Computed values

Within r²SCAN, Ti on Hf's site next to a vacancy of Si in HfSiO4 (space group I41/amd) (in its lowest form at each charge) (remark: the supercell may bias an open shell's anisotropy; not checked against measurements) is found to have a dΔE_f/dε for (001) in-plane biaxial strain (positive in tension), q = -3, ε$_{F}$ = 0 at the VBM of -47 meV/%, a strain derivative of the defect formation energy for uniaxial stress along [100] (tensile strain positive), charge state -3, E$_{F}$ at the VBM, minimum over defect orientations of -26 meV/% and a maximum strain derivative of the defect formation energy over orientations, uniaxial tension along [100], charge state -3, Fermi level at the VBM of -19 meV/%.
The Co-H pair (Co on Cu's site and interstitial H) in cubic Cu (space group Fm$\bar{3}$m) (3.99 Å pair in a 108-site cell, 1 host atom common to both first shells, H–Cu coordination number 6) was studied in r²SCAN, where its nearest H–Cu separation equals 1.82 Å.
Within HSE06, a magnesium–hydrogen defect pair ($\mathrm{Mg_{B}}$–$\mathrm{H_{i}}$) in h-BN (space group P6$_{3}$/mmc) (at the measured lattice, charge -1, spin 1/2, about Cs symmetry, nucleus: B with 3 N at 1.48 to 1.51 Å, with the most spin) (remark: this charge is never the stable one) is found to have a ¹¹B nuclear quadrupole coupling eQV_zz/h of 0.97 MHz, an asymmetry of the EFG tensor of 0.69, a spin-up minus spin-down electron count in the atom's Voronoi cell of 0.405 electrons, a s-orbital spin population in the atom's PAW sphere of 0.023 electrons and a p-orbital spin population in the atom's PAW sphere of 0.184 electrons.
Within PBEsol on HSE06 geometries, Sn on Hf's site next to Ti on Hf's site in monoclinic HfO2 (space group P21/c) (charge +1, spin 1/2, about C1 symmetry, nucleus: Hf with 7 O at 2.03 to 2.23 Å, 2.23 Å from the atom with the most spin) (remark: hardly checked against measurements for such a metal; the isotropic part lacks core polarization) is found to have an isotropic hyperfine coupling constant of ¹⁷⁷Hf of -10.2 MHz and a ¹⁷⁷Hf anisotropic hyperfine parameter b (A∥ = a + 2b) of -0.29 MHz.
The etch step (*O)SiF2(CH3) + HF(g) + NH3(g) → *OH + NH3(g) + SiF3(CH3)(g) (HF breaking the last Si-O back bond, with NH3 as the proton's relay) on hydroxylated α-cristobalite SiO$_{2}$(101) (4.9 OH/nm², single silanols) (lateral cell size: 1.63 nm²) was studied in r²SCAN+rVV10 (remark: this method missed its lab check on barriers; a barrierless path may exist; a higher saddle may lie on the way; a proton is already shared or passed in the adsorbed state; the saddle covers only a later part of the step), where its forward barrier from the adsorbed state equals 0.72 eV and its overall energy barrier (largest increase from any state to a subsequent one, including desorption) equals 1.82 eV.
Within DD-PBE0 on HSE06 geometries, a zinc–vacancy defect pair ($\mathrm{Zn_{Al}}$–$\mathrm{v_{O}}$) in α-Al$_{2}$O$_{3}$ (charge +2, spin 1/2, about C1 symmetry, nucleus: Zn with 5 O at 1.90 to 2.01 Å, part of the defect, 2.0 Å from the atom with the most spin) (remark: the isotropic part lacks core polarization) is found to have an isotropic hyperfine coupling constant of ⁶⁷Zn of -125 MHz and a b(⁶⁷Zn) (hyperfine convention A∥ = a + 2b) of -19.8 MHz.
The etch step (*N)2Si(OH)2 + H2O(g) + H2O(g) → (*N)Si(OH)3 + *NH + H2O(g) (H2O breaking the Si-N back bond, with a second H2O as the proton's relay; once the site has reacted with 1 H2O; the site also has a dative bond to *NH2) on OH/NH-terminated β-Si$_{3}$N$_{4}$(0001) (6.0 OH/nm², 6.0 NH/nm²) (lateral cell size: 1.50 nm²) was studied in r²SCAN+rVV10 (remark: this method missed its lab check on barriers; a higher saddle may lie on the way; includes the relief of any strain from the step before; the saddle covers only part of the step; the surface is metastable, as it has a lower form), where its forward barrier from the adsorbed state equals 1.29 eV, its saddle-point energy relative to the separated-reactant asymptote equals -0.03 eV and its activation energy of the reverse reaction starting from the adsorbed products equals 0.41 eV.
a Ga vacancy near the interface of a HfO$_{2}$ layer on a GaAs(110) substrate (7.1 Å toward the GaAs interior from interface 2, at the lower (110) face of GaAs against HfO$_{2}$, 4 As neighbour shell) was studied in r²SCAN (remark: one site in one model; shallow levels aren't counted; the defect moves or rebonds away from this site), where its charge state with minimum formation energy at the GaAs VBM equals 1 e and its q(E$_{F}$ = E$_{CBM}$), GaAs equals -3 e.
Within RPBE, diffusion of the pair of substitutional Ta and a vacancy on Si sites along the (112)[1-10] symmetric tilt grain boundary in C11b MoSi2 (remark: not checked against measurements) is found to have a segregation energy relative to the same defect in bulk MoSi$_{2}$ (negative = favourable) of -2.55 eV.
Within rev-vdW-DF2, the band of the C-H stretch of CH bonded to two C and two W (mixed with the C-H stretch of CH bonded to two C and W; 2 modes per cell) at the reacting site after the step RuCp2 → Ru(C5H5)* + C5H5* on adsorbate-free W(110) (slab model with a cell area of 1.1 nm²) (remark: not checked against measurements; the product may have lower forms) is found to have an IR intensity per cell from the dynamic dipole normal to the surface of 0.1 km/mol.
an O vacancy with added NH near the a-Al$_{2}$O$_{3}$/a-InGaZnO$_{4}$ interface (0.4 Å deep in a-Al$_{2}$O$_{3}$, measured from interface 2) was studied in HSE06 (remark: one site in one model; includes a wider rearrangement of the stack; a lower state of another sort isn't counted; an unsure charge correction; a lower structure may be missing; the passivant doesn't stay bonded at the defect; not checked against measurements), where its binding energy of NH relative to the isolated radical (Fermi energy at the a-InGaZnO$_{4}$ valence-band maximum, positive if favourable) equals 9.22 eV and its binding energy E$_{B}$ w.r.t. an isolated NH radical (E$_{F}$ = (E$_{C}$ + E$_{V}$)/2 in a-InGaZnO$_{4}$, positive means bound) equals 4.23 eV.
The band of the antisymmetric deformation of CH3 bonded to In (mixed with the antisymmetric deformation of CH3 bonded to Ru; 4 modes per cell) at the reacting site after the step InMe3 → InMe2* + Me* on Ru(0001), with a quarter layer of O in hcp hollows (2×2) (slab model with a cell area of 1.0 nm²) was studied in r²SCAN+rVV10 (remark: the product may have lower forms), where its fraction of the band's vibrational character from the assigned motion equals 80 %.
An ordered monolayer of the thiol C6H6S (R-SH → RS* + ½ H2, R = phenyl) on bare Re(0001) was studied in optB88-vdW on rev-vdW-DF2 geometries (remark: not checked against measurements; a small difference, which magnifies errors; at one density or more, a ring has leant over, and binds through its carbons), where its incremental reaction energy per added molecule (3.81 → 4.36 nm⁻², negative if exothermic) equals -1.3 eV.
Within HSE06, an iron–zinc defect pair ($\mathrm{Fe_{Ga}}$–$\mathrm{Zn_{Ga}}$) in GaN (charge -1, spin 5/2, about Cs symmetry, nucleus: Ga with 4 N at 1.91 to 1.96 Å, 3.19 Å from the atom with the most spin, mean of 2 alike) is found to have a nuclear quadrupole coupling constant (NQCC) of gallium-69 of -11.1 MHz, an asymmetry of the EFG tensor of 0.10, a spin-up minus spin-down electron count in the atom's Voronoi cell of 0.008 electrons, a s-orbital spin population in the atom's PAW sphere of 0.002 electrons, a p-orbital spin population in the atom's PAW sphere of 0.004 electrons and a d-orbital spin population in the atom's PAW sphere of 0.003 electrons.
Within RPBE, the fcc Al Σ3(112)[1$\bar{1}$0] symmetric tilt GB with Cu solute (solute coverage 1.28 atoms/nm²) (remark: the same calculation in r2SCAN missed its lab check) is found to have a ΔE$_{seg}$ of the lowest-energy segregation site vs. the most stable bulk Al site (negative = favourable) of -0.20 eV.
Within r²SCAN on r²SCAN+rVV10 geometries, one Ar atom in a-InGaZnO$_{4}$ (at one cell's bottleneck, in a ring of 3 Ga, 1 In, 1 Zn and 5 O atoms, centred 1.09 Å from the nearest atom of the undisturbed glass, closest contact Ar to O 2.53 Å) (remark: not checked against measurements; a learned potential made the glass; bonds of the glass change; a lower path may be missing; the top is approximate, as no saddle converged) is found to have an activation energy for permeation, from the gas phase to the top of the easiest path through the glass of 4.35 eV and a diffusion activation energy E$_{D}$ (maximum along the most favourable pathway through the glass, measured from the most stable site) of 2.72 eV.